First-principles data

Calculations on iron incorporated on the chromium sublattice (Fe<sub>Cr</sub>) in trigonal CrNb<sub>2</sub>Ta<sub>3</sub>C<sub>6</sub> (P3m1) (1 of 4 replaced) with PBEsol+DMFT yield a largest long-lived d-shell local moment in the paramagnetic state of 1.758 Bohr magnetons and a maximum instantaneous local moment of a d shell of 2.444 Bohr magnetons.

Calculations on a slab model of the (10-11) surface of HfB<sub>2</sub> (about 15 Å thick, with vanadium in place of the outermost hafnium) with PBEsol+DMFT yield a largest long-lived d-shell local moment in the paramagnetic state of 0.186 Bohr magnetons, a maximum instantaneous local moment of a d shell of 1.838 Bohr magnetons and a QP mass enhancement of 1.161.

With PBEsol+DMFT, we obtain for tetragonal ZnRh<sub>2</sub>Mo(110) surface (P4/mmm) (thickness t = 3.9 Å) a largest long-lived d-shell local moment in the paramagnetic state of 0.229 Bohr magnetons, a maximum instantaneous local moment of a d shell of 1.821 Bohr magnetons and a QP mass enhancement of 1.196.

Calculations on scandium incorporated on the magnesium sublattice (Sc<sub>Mg</sub>) in cubic GaOsNbMg (F-43m) (1 of 8 replaced) with PBEsol+DMFT yield a largest long-lived d-shell local moment in the paramagnetic state of 0.018 Bohr magnetons and a maximum instantaneous local moment of a d shell of 1.698 Bohr magnetons.

Calculations on orthorhombic Co<sub>2</sub>Fe<sub>2</sub>Mn (Fmmm) with PBEsol+DMFT yield a largest long-lived d-shell local moment in the paramagnetic state of 2.866 Bohr magnetons and a maximum instantaneous local moment of a d shell of 3.247 Bohr magnetons.

Calculations on monoclinic GaAl<sub>9</sub>Mn<sub>3</sub> (C2/m) (pair in the middle configuration) with PBEsol+DMFT yield a largest long-lived d-shell local moment in the paramagnetic state of 1.030 Bohr magnetons and a maximum instantaneous local moment of a d shell of 2.158 Bohr magnetons.

Calculations on MgNbZn2 (P4/mmm) with PBEsol+DMFT yield a largest long-lived d-shell local moment in the paramagnetic state of 0.089 Bohr magnetons, a maximum instantaneous local moment of a d shell of 1.752 Bohr magnetons and a QP mass enhancement of 1.090.

Calculations on Al substituting for Co (site 3 of 4) in FeCo7 (P-6m2) (14.3% Al) with PBEsol+DMFT yield a largest long-lived d-shell local moment in the paramagnetic state of 1.874 Bohr magnetons and a maximum instantaneous local moment of a d shell of 2.446 Bohr magnetons.

Calculations on cubic CrAsTe (P2<sub>1</sub>3) with PBEsol+DMFT yield a largest long-lived d-shell local moment in the paramagnetic state of 3.263 Bohr magnetons and a maximum instantaneous local moment of a d shell of 3.485 Bohr magnetons.

Calculations on a neutral Sr monovacancy in Sr2CoCuP2 (P-6m2) (supercell of 24 atoms) with PBEsol+DMFT yield a largest long-lived d-shell local moment in the paramagnetic state of 1.303 Bohr magnetons and a maximum instantaneous local moment of a d shell of 1.660 Bohr magnetons.

With PBEsol+DMFT, we obtain for tetragonal Al<sub>4</sub>Mn<sub>3</sub> (I4/mmm) a largest long-lived d-shell local moment in the paramagnetic state of 2.115 Bohr magnetons and a maximum instantaneous local moment of a d shell of 2.815 Bohr magnetons.

Calculations on cubic GaCu<sub>2</sub>Mn(110) surface (Fm-3m) (thickness t = 4.1 Å) with PBEsol+DMFT yield a largest long-lived d-shell local moment in the paramagnetic state of 3.812 Bohr magnetons and a maximum instantaneous local moment of a d shell of 3.896 Bohr magnetons.